Q: What does G0W0 from r²SCAN give for LiSrNd₃TiO₈ (Cm, monoclinic) (remark: 4f levels left out)?
A: The lowest direct r2SCAN+G0W0 bandgap is 5.23 eV and the smallest vertical gap minus band gap by single-shot GW on r2SCAN orbitals is 0.02 eV.

Q: What does G0W0 from r²SCAN give for HfOS (hafnium oxysulfide) (P2₁3, cubic)?
A: The lowest direct r2SCAN+G0W0 bandgap is 5.10 eV and the smallest vertical gap minus band gap by single-shot GW on r2SCAN orbitals is 0.74 eV.

Task: estimate the G0W0 from r²SCAN result for Tl₂CaTe₂ (P3̄m1, trigonal) (start: r²SCAN).
Answer: lowest direct r2SCAN+G0W0 bandgap 2.26 eV and smallest vertical gap minus band gap by single-shot GW on r2SCAN orbitals 1.11 eV

Task: estimate the G0W0 from r²SCAN result for RbAlF₄ (rubidium tetrafluoroaluminate) (P4/mbm, tetragonal).
Answer: lowest direct r2SCAN+G0W0 bandgap 12.58 eV and smallest vertical gap minus band gap by single-shot GW on r2SCAN orbitals 0.15 eV

Q: What does G0W0 from r²SCAN give for H₃P₇O₉ (P1, triclinic) (start: r²SCAN)?
A: The lowest direct r2SCAN+G0W0 bandgap is 6.80 eV and the smallest vertical gap minus band gap by single-shot GW on r2SCAN orbitals is 0.08 eV.

Q: What does G0W0 from r²SCAN give for CdGeAs₂N₄ (P2₁, monoclinic) (start: r²SCAN)?
A: The lowest direct r2SCAN+G0W0 bandgap is 3.34 eV and the smallest vertical gap minus band gap by single-shot GW on r2SCAN orbitals is 0.00 eV.

Q: What does G0W0 from r²SCAN give for rutile germanium dioxide (P4₂/mnm, tetragonal) (start: r²SCAN)?
A: The lowest direct r2SCAN+G0W0 bandgap is 4.40 eV and the smallest vertical gap minus band gap by single-shot GW on r2SCAN orbitals is 0.00 eV.
In experiments on it, the optical gap is 5.35 eV (rutile, direct-allowed transition).

Q: What does G0W0 from r²SCAN give for BaH2S4 (P21) (start: r²SCAN)?
A: The lowest direct r2SCAN+G0W0 bandgap is 3.07 eV and the smallest vertical gap minus band gap by single-shot GW on r2SCAN orbitals is 0.00 eV.